Q: What does r2SCAN on HSE06 geometries give for the complex formed by a vacant O site and a substitutional Si impurity at the Hf site (VO–SiHf) in ZrHfO4 (space group Pc) (polar orthorhombic phase, Hf and Zr in alternate (001) planes, charge +1, spin 1/2, on the O site with 2 Hf and 2 Zr at a mean 2.19 Å, about C1 symmetry, nucleus: Zr with 6 O at 2.04 to 2.26 Å, 3.49 Å from the atom with the most spin) (remark: not checked against measurements; this charge is never the stable one)?
A: The ⁹¹Zr quadrupole coupling constant CQ is -53.8 MHz.

Q: What does ωB97M-V/SMD//B3LYP-D4 give for the second transition state in the aqueous cleavage of the Si-O bond of SiF3-OSiH3 (a cluster model of SiO2) by HF2⁻ (1 further explicit water, etchant at 1 mol/L, associative path; at this point: Si-O forms)?
A: The Wiberg bond index of the Si–O bond to the leaving group is 0.61, the IAO atomic charge at the Si centre is 2.04 e, the q_IAO(leaving O) is -0.98 e and the Wiberg bond index (WBI) for the incipient Si–O bond is 0.05.

Q: What does rev-vdW-DF2 give for the band of the O-H stretch of weakly hydrogen-bonded OH bonded to Si (one mode per cell) at the reacting site before the step O-SiH2I* + H2O → O-SiH2(OH)* + HI (earlier: SiH2I2 binds at O-H and loses I as HI) on low-cristobalite SiO2(101) (single-silanol coverage: 4.9 nm⁻²) (in-plane cell area of 1.6 nm²)?
A: The d_avg of the bonds involved in the stretching mode is 0.979 Å.

Q: What does ωB97M-V/C-PCM//B3LYP-D4 give for the aqueous cleavage of the Si-O bond of Si(C(CH3)3)(CH3)2-OSiH3 (a cluster model of a silylated oxide or low-k film) by HF (3 further explicit waters, etchant at 1 mol/L, direct path with no adduct) (remark: this method missed its lab check; the change with temperature is unreliable)?
A: The base-10 logarithm of the per-bond Eyring rate in s⁻¹ at 80 °C and an etchant concentration of 1 mol L⁻¹ is -8.3.

Q: What does PBE0-D3(BJ)//ωB97X-D3(BJ) give for the reactant complex (RC) for the ligand-exchange reaction HfH3Cl + AlH3 → HfH4 + AlH2Cl in the gas phase (2S+1 = 1) (remark: not checked against measurements)?
A: The ΔH_298 with respect to the isolated reactants is -191.1 kJ mol⁻¹.

Q: What does binary-encounter-Bethe (BEB) theory on Hartree-Fock orbitals with an ωB97M-V threshold give for gaseous MnEt(CO)5 (name: pentacarbonyl(ethyl)manganese) (remark: not checked against measurements; its ionization threshold is unsure)?
A: The total electron ionization cross section at 10 eV is 0.357 Å², the total electron ionization cross section at 12 eV is 0.984 Å², the total electron ionization cross section at 15 eV is 2.14 Å², the total electron ionization cross section at 20 eV is 5.18 Å², the total electron ionization cross section at 30 eV is 11.9 Å² and the total electron ionization cross section at 50 eV is 18.6 Å².

Task: estimate the DD-RSH-CAM result for Al on Mg's site in MgZnO2 (space group Pmc21) (an ordered alloy).
Answer: dNN(Al–O) at q = +1 1.78 Å and distance of the Al atom from the lattice site, charge +1 0.02 Å

Q: What does r2SCAN+rVV10 give for Sb2Te3 (space group R-3m) (tetradymite structure, [2-1-10] tension, transverse and shear stresses relaxed) (remark: past the first instability in r2SCAN+rVV10)?
A: The transverse strain along [01-10] at 7.5% tensile strain is -1.9 %, the transverse strain along [01-10] at 10% tensile strain is -2.7 %, the transverse strain along [01-10] at 12.5% tensile strain is -3.8 %, the transverse strain along [01-10] at 13.8% tensile strain is -4.6 %, the transverse strain along [01-10] at 15% tensile strain is -5.3 % and the transverse strain along [01-10] at 17.5% tensile strain is -6.5 %.

Task: estimate the HISS + transition-state theory with r2SCAN prefactors result for hydrogen interstitial (H_i) in a-In-Ga-Zn-O with In:Ga:Zn = 5:1:6 (mean over samples) (remark: a learned potential made the glass; the activation energy is too high, to judge by measurements).
Answer: lg(D / cm² s⁻¹) at 100 °C for q = +1 -16.4 and lg(D / cm² s⁻¹) at 200 °C for q = +1 -13.1

Task: estimate the RPBE on r2SCAN geometries result for interstitial Pt diffusion in HfB2 (space group P6/mmm) (remark: not checked against measurements).
Answer: migration energy in the (001) plane 4.59 eV, upper bound on the migration barrier for three-dimensional diffusion 4.78 eV, relative energy of the true interstitial configuration, referenced to the most stable configuration with the atom on a host site 4.22 eV and direct interstitial hopping barrier (no intermediate substitutional configuration) 0.37 eV

Q: What does PBEsol on HSE06 geometries give for Hf on Si's site next to Si on N's site in β-Si3N4 (space group P63/m) (charge 0, spin 1/2, on the N site with 3 Si at a mean 1.74 Å, about C1 symmetry, nucleus: Si with 3 N at 1.74 to 1.76 Å and 1 Si at 2.35 Å, 2.35 Å from the atom with the most spin) (remark: the isotropic part lacks core polarization)?
A: The isotropic hyperfine constant a(²⁹Si) is 13.8 MHz and the b(²⁹Si) (A∥ = a + 2b) is 1.34 MHz.

Q: What does hybrid DFT (HSE06) give for a substitutional Ru impurity at the Al site (RuAl) in alpha-Al2O3 (space group R-3c) (charge -2, spin 1/2, about C1 symmetry, nucleus: Ru with 6 O at 2.10 to 2.30 Å, part of the defect and with the most spin) (remark: transition-metal guests' couplings missed their lab check; this charge is never the stable one; the orbital term is left out, and may be large)?
A: The principal ¹⁰¹Ru hyperfine coupling constant of smallest magnitude is -15.6 MHz, the intermediate-magnitude principal value of the ¹⁰¹Ru hyperfine tensor is 91.3 MHz, the ¹⁰¹Ru A-tensor eigenvalue with the largest absolute value is 94.4 MHz and the core-polarization part of the isotropic ¹⁰¹Ru hyperfine coupling is 21.2 MHz.

Q: What does HSE06-D3(BJ) on r2SCAN+rVV10 geometries give for an isolated N atom on unsupported graphene containing an SW(55-77) defect (remark: barely checked against measurements; bonds of the sheet break open; new bonds form within the sheet)?
A: The formation energy at the deepest site with ½ N2 as reference is 1.38 eV and the deepest-site energy with respect to the adsorbed atom on the undefected layer is -3.08 eV.

Task: estimate the PBEsol on rescaled r2SCAN geometries result for a Br interstitial defect (Br_i) in Mo3Si (space group Pm-3n) (lowest-energy site, Br coordinated by 1 Si and 3 Mo, host Si pushed off lattice sites, Br from HBr with H2 released) (remark: not checked against measurements; the small cell strains the interstitial, raising its energy).
Answer: solution energy without ZPE correction 9.99 eV and zero-point-corrected dissolution energy (zero-point term from r²SCAN) 10.01 eV

Task: estimate the hybrid DFT (HSE06) result for the complex formed by a C interstitial defect and Pt on a lattice site (C_i–Pt_Si) in c-Si (total magnetic moment 1 μB for q = +1 and 0 μB for q = 0, metastable configuration at q = 0) (remark: the same atoms are lower as another defect; a lower electronic state was found; such energies were too low in their lab check).
Answer: vertical emission energy for radiative capture of an electron by the defect in charge state +1 0.64 eV, vertical excitation energy from the defect level to the CBM, initial charge state 0 0.82 eV, vertical photoluminescence energy for hole capture at charge 0 0.32 eV and optical ionization energy (vertical) for hole detrapping from charge +1 0.50 eV

Task: estimate the harmonic transition-state theory on optB88-vdW//rev-vdW-DF2 result for the reaction Ru(CH2CHCHCH2)(PhEt)* → Ru(CH2CHCHCH)(PhEt)* + H* on Ru(0001) precovered with 7.5 H per nm² (1.59 nm² cell, PhEt: ethylbenzene) (remark: the same calculation in rev-vdW-DF2 missed its lab check on clean surfaces' barriers; a bond is so stretched that an adsorbate may be little more than its pieces; the barrier may be far too high, as the path may not begin at the reactant's lowest pose; may be too fast, as any rise to the separated fragments isn't counted).
Answer: log10 k_fwd (s⁻¹) at 200 °C 4.5, log10 k_fwd (s⁻¹) at 300 °C 5.9 and log10 k_fwd (s⁻¹) at 400 °C 6.8